Computed values

compound & symmetry & system & method & magnetic moment [μB/atom] \\
\hline
monoclinic Ni$_{2}$BiPO$_{7}$ & Cm & lattice fixed to that of Ni$_{2}$VPO$_{7}$ & GGA-PBEsol & 0.4 \\
rhombohedral CdHg$_{2}$Mn$_{2}$O$_{5}$ & R3m & - & r2SCAN+rVV10 & 1.0 \\